First-principles data

With r2SCAN, we obtain for a Zn atom (bonded to 4 O; 2.83 Å from the defect) at an O vacancy holding two H (charge +2; as one H on metal and a hydroxyl; the missing O was bonded to 2 In and 2 Zn; nearest metals In at 2.1 Å, In at 2.2 Å, Zn at 2.6 Å, Zn at 3.1 Å and Zn at 3.2 Å) in amorphous In-Ga-Zn-O (In:Ga:Zn = 2:1:3) (remark: not checked against measurements; a learned potential made the glass; without the cell's charged background, about 0.2 eV higher per unit of positive charge; with the core hole its sign may differ) an initial-state Zn 1s binding energy relative to the average for zinc in the defect-free film of 0.38 eV and an initial-state Zn 1s core-level binding energy shift relative to the same atom in the defect-free structure of 0.16 eV. With r2SCAN, we obtain for a Zn atom (neighbours O at 1.85, 1.90 and 1.94 Å; nearest metal Ga at 2.98 Å; 2.41 Å from the defect) at an O vacancy (charge +2; the missing O was bonded to 2 Ga and 1 Zn; nearest metals Ga at 1.6 Å, Ga at 2.0 Å, Zn at 2.4 Å, Ga at 3.3 Å and Zn at 3.3 Å) in amorphous In-Ga-Zn-O (In:Ga:Zn = 1:3:6) (remark: not checked against measurements; a learned potential made the glass; includes a lasting rearrangement of the glass; without the cell's charged background, about 0.2 eV higher per unit of positive charge; with the core hole its sign may differ) an initial-state Zn 1s binding energy relative to the average for zinc in the defect-free film of 1.20 eV and an initial-state Zn 1s core-level binding energy shift relative to the same atom in the defect-free structure of 1.34 eV.